## Cs2KVBr6 (space group Fm-3m), no spin
DFT (r2SCAN) results
lattice constant a: 11.27 Å
density: 3.875 g/cm³
mean distance to the nearest neighbour: 2.880 Å

## Hf2Sn2SSe7 (space group P3m1)
rev-vdW-DF2 results
energy of formation: -0.9 eV/atom

## Sc6As4TeS (space group C2/m), +2% uniaxial strain along [001]
DFT (PBEsol) results
density of states within about 0.4 eV of the Fermi level: 0.349 states/eV per atom
energy relative to the unstrained cell: 3.242 meV/atom
uniaxial stress, positive in tension: 2.565 GPa

## MgNi2O5 (space group Cmcm), spins ferromagnetic
DFT (r2SCAN) results
volume: 13 Å³/atom

## CaCu$_3$Si$_2$ (space group C2/m)
DFT (r2SCAN) results
volume: 16 Å³/atom

## Cd$_3$GeS$_3$Te (space group Amm2), ε$_{biax}$ = -4.5% in the (001) plane
hybrid DFT (HSE06) results
theoretical smallest direct gap: 2.045 eV
hole mass (harmonic mean over directions): 0.527 m_e
energy relative to the unstrained cell: 18.24 meV/atom
mean in-plane stress, positive in tension: -2.470 GPa

## Ti$_2$PtAl$_3$ (space group P6$_3$/mmc)
WC results
remark: doubtful
net moment: 0.0 μB/atom

## Co$_2$Cu$_2$NiAl$_5$ (space group P-1)
MACE-MPA-0 (machine-learned potential) results
lowest optical phonon at the zone centre (negative if imaginary): 89.11 cm⁻¹

## Sn2Zn2TeSSe2 (space group P3m1), at 6 GPa
optPBE-vdW results
theoretical band gap: 0.0 eV

## PbBi$_2$Te$_2$Se$_2$ (space group P2/m), -3% axial strain in the [100] direction
GFN1-xTB (tight binding) results
energy relative to the unstrained cell: 2.899 meV/atom
uniaxial stress, positive in tension: -1.093 GPa

## C$_6$H$_4$O$_4$ (space group P2$_1$/c)
HSE06+D3 results
theoretical band gap: 3.8 eV

## Ag$_3$HfF$_7$ (space group Cm), +2.4% axial strain in the [100] direction
hybrid DFT (HSE06) results
theoretical smallest direct gap: 3.482 eV

## Co$_3$Pd$_5$ (space group P4/mmm), ε$_{biax}$ = +1.5% in the (001) plane
DFT (r2SCAN) results
density of states within about 0.2 eV of the Fermi level: 0.820 states/eV per atom
spin polarisation near the Fermi level: -68.35 %
largest spin moment on one atom: 2.245 μB
orbital moment of the most magnetic element: 0.105 μB
energy relative to the unstrained cell: 4.350 meV/atom
mean in-plane stress, positive in tension: 2.979 GPa

## PbGe$_3$ (space group P-4m2)
MS2 results
theoretical band gap: 0.0 eV

## Fe2RuNi2Cu (space group C2), spins up-up-down
DFT (r2SCAN) results
density of states within about 0.4 eV of the Fermi level: 0.925 states/eV per atom
spin polarisation near the Fermi level: -3.45 %
largest spin moment on one atom: 3.052 μB

## Ge$_6$PbSe$_8$ (space group R-3)
hybrid DFT (HSE06) results
theoretical band gap: 0.0 eV